NaCa3MnO5 (C2/m); r²SCAN+U; ΔE_f -2.7 eV per atom
rock-salt YTe (Fm-3m); DFT-PBE; ΔE_f -1.3 eV per atom
K2PdBr4 (P4/mmm); DFT-PBE; ΔE_f -1.2 eV per atom; vs experiment: formation enthalpy = -938.1 kJ/mol, or -1.389 eV/atom (298 K)
Tl4Cu2Fe4O9 (C2); DFT-r2SCAN; ΔE_f -1.2 eV per atom